Calculated properties

At the ωB97M-V//ωB97X-D3(BJ) level, gaseous C5HF6 (SMILES F[C]1C(F)=CC(F)(F)C1(F)F) (remark: not checked against measurements) shows an electron affinity E(optimized neutral) − E(optimized anion) of 2.14 eV.
According to PBEsol (partly with r2SCAN force constants) + T-matrix and Boltzmann transport, I on P's site in zinc-blende InP [F-43m] (charge +2, no free-carrier scattering, 1e20 defects/cm³) (remark: the same calculation in r2SCAN missed its lab check on dopants that give free carriers; the defect's scattering is probably a little low) has a κL at 200 K of 22.8 W/m-K, a κL at 400 K of 13.0 W/m-K and a κL at 600 K of 9.07 W/m-K.
According to ωB97M-V//r2SCAN+rVV10, the reaction O-H* + HfCp(NMe2)3 → O-Hf(NMe2)3* + CpH (HfCp(NMe2)3 = (cyclopentadienyl)tris(dimethylamido)hafnium) on a-Si2N2O with mixed termination (1.7 NH2 + 3.4 OH + 3.4 NH per nm²) (A = 1.18 nm² per cell) (remark: not checked against measurements; its edge-sharing tetrahedra may be unusually reactive; one patch of a glass that a learned potential made; the slab has a lower form) has a reaction energy to the fully separated products, referenced to the separated reactants of -0.70 eV.
According to ωB97X-D3(BJ), the transition state of the gas-phase reaction HfCpCl3 + Si(OCH3)(OSiH3)3 → Hf(CH3O)CpCl2 + SiCl(OSiH3)3 (singlet path; second reactant: a molecular model of a methoxy group; surface modeled: silica) (remark: another of the model's groups binds in the highest saddle, which may lie too low) has a r(Si–Cl) for the bond being formed of 2.36 Å and a MBO of the forming Si–Cl bond of 0.64.